DFT results

compound	method	transition-state Al–Cl bond length for the bond being broken [Å]	Cl···H distance in the TS geometry (bond making) [Å]	modulus of the imaginary harmonic frequency of the transition structure on a rigid slab [cm⁻¹]	net atomic Bader charges summed over the adsorbate in the transition state [e]	zero-point vibrational energy correction to the forward reaction barrier [eV]
AlCl* + H* → HCl* + Al* on Al3Ti(110) (Al termination)	rev-vdW-DF2	2.73	1.57	781	-0.38	-0.12